| crystal | symmetry | case | functional | remark | result |
|---|---|---|---|---|---|
| Au4GeO4 | P4_2/n | - | DFT (PBEsol) | - | elastic constant C44 6.12 GPa; highest zone-centre vibration of the computed cell 702.2 cm⁻¹; Poisson's ratio (Hill average) 0.455; longitudinal speed of sound in a polycrystal 2.922 km/s |
| Ba2Ca2Cd2AsPBi2 | Cm | - | PBEsol+D3(BJ) | doubtful: it includes the strain energy of another functional's geometry | energy of formation -0.90 eV per atom |
| lanthanum iron oxide | Pnma | substitutional S on the O site (SO) (5-fold site), sublattice concentration 1/24 | DFT (PBEsol) | - | lattice constant a 5.428 Å; lattice constant b 7.802 Å; lattice constant c 5.462 Å; mean distance from the doped site to its 2 nearest neighbours 2.160 Å; change in volume per atom 4.008 % |
| Zr6CoSe2 | P31m | neutral Se vacancy (VSe), vs. pure elements, 27 atoms/cell | DFT (r2SCAN) | - | defect formation energy 4.87 eV |
| Pt4Au5 | I4/mmm | - | EAM (force field) | - | elastic constant C44 46.38 GPa; Poisson's ratio (Hill average) 0.391; longitudinal speed of sound in a polycrystal 3.233 km/s; transverse speed of sound in a polycrystal 1.366 km/s; elastic Debye temperature 178.3 K |
| RbLiCrO4 | P63 | N substituting for O (5-fold site), 1 in 24 | DFT (r2SCAN) | - | calculated widest gap near the Fermi level 2.031 eV |
| In4Ga2AlP7 | R3m | neutral antisite Al on the Ga sublattice (AlGa) (site 1 of 2), calculated in a cell of 42 atoms | hybrid DFT (HSE06) | - | calculated widest gap near the Fermi level 1.669 eV; calculated gap between filled and empty levels 1.669 eV |
| orthorhombic diantimony trisulfide | - | substitutional W on the Sb site (WSb) (5-fold site), sublattice concentration 1/16 | DFT (LDA) | doubtful: it includes the strain energy of another functional's geometry | substitution energy 1.54 eV |
| Al2In2AsSb3 | C2 | - | OFR2 | - | energy of formation -0.25 eV per atom |
| SnTaO3 | C2 | (100) face, d_slab = 5.2 Å | r2SCAN+D3(BJ)-ATM | - | ionization potential 5.74 eV |
| HgZn3Te4 | Cm | - | DFT (PBEsol) | - | bulk modulus 48 GPa |
| NaLiMnBr2Cl2 | Pm | - | DFT (PBEsol) | doubtful | mean electron mass 2.07 electron masses |
| trinickel phosphide | - | slab model of the (001) surface, ~10 Å thick, outermost Ni replaced by Co | DFT (PBEsol) | - | density of states within about 0.2 eV of the Fermi level 0.930 states/eV per atom; spin polarisation near the Fermi level -37.61 %; largest spin moment on one atom 0.885 μB |
| Pb7Se6Te | R-3m | neutral antisite Se on the Pb sublattice (SePb) (site 3 of 4), calculated in a cell of 42 atoms | DFT (PBEsol) | doubtful: the moment doesn't fit the electron count, so bands are partly filled on this k-mesh | calculated gap between filled and empty levels 0.000 eV |
| γ-titanium monoaluminide | P4/mmm | substitutional Gd on the Ti site (GdTi), sublattice concentration 1/16 | DFT (PBEsol) | - | substitution energy 0.96 eV |
| Y6AsBi5 | C2/m | - | DFT (r2SCAN) | - | density 7.533 g/cm³; mean distance to the nearest neighbour 3.049 Å; lattice constant a 7.649 Å; lattice constant b 13.23 Å; lattice constant c 7.640 Å; β of the conventional cell 109.5 ° |
| GaAlS3 | P1 | neutral Al vacancy (VAl) (4-fold site), calculated in a cell of 30 atoms | DFT (r2SCAN) | - | mean outward shift of the defect site's first shell of neighbours -0.043 Å; largest shift of a host atom 0.704 Å |
| AgSnBi | F-43m | Au substituting for Ag, 25% Au | HSE12s | doubtful | density of states within about 0.4 eV of the Fermi level 0.359 states/eV per atom |
| Sc4SiTe3 | I4/mmm | Se substituting for Te (site 1 of 2), 1 in 15 | DFT (PBEsol) | - | density of states within about 0.4 eV of the Fermi level 0.449 states/eV per atom |
| Au2HgSiSTe2Se | Cm | - | DFT (PBEsol) | - | volume 26.2 Å³ per atom |
| Zr4AuIn3 | P4/mmm | substitutional Ta on the Zr site (TaZr) (next to 8 In and 4 Zr), sublattice concentration 1/16 | PET-MAD-S 1.6 (machine-learned potential) | - | substitution energy 1.34 eV |
| Zr3Al2 | P42/mnm | (100) surface, 15.2 Å film | DFT (PBEsol) | - | density of states within about 0.2 eV of the Fermi level 1.159 states/eV per atom |
| Sc5As3 | P6_3/mcm | neutral As vacancy (VAs), calculated in a cell of 32 atoms | DFT (r2SCAN) | - | mean outward shift of the defect site's first shell of neighbours 0.001 Å; largest shift of a host atom 0.114 Å |
| Sc2Au2Zn3 | - | slab model of the (100) surface, thickness t ≈ 9 Å (ordered-cell indices), Pt substitution at the outermost Au sites | hybrid DFT (HSE06) | - | work function 3.46 eV |